Compound & System & Functional & Remark & Log10 of the rate constant of the reaction from the adsorbed state in s⁻¹ (250 °C) \\
\hline
amorphous SiO2 with 4.1 OH per nm² & reaction O-[C4H12NSi]* + Hf(NEtMe)4 → O-Hf(NEtMe)3* + [C4H12NSi]NEtMe (Hf(NEtMe)4 = tetrakis(ethylmethylamido)hafnium) at a full inhibitor layer of bis(dimethylamino)dimethylsilane (bound by SiMe2(NMe2)2 + H* → SiC4H12N* + C2H7N; 2.1 per nm²), 1.45 nm² cell, gas at 10 Pa & transition-state theory on ωB97M-V//r²SCAN+rVV10 & not checked against measurements; an unconfirmed saddle; one patch of a glass that a learned potential made; the slab has a lower form; with estimated vibrations & -12.4 \\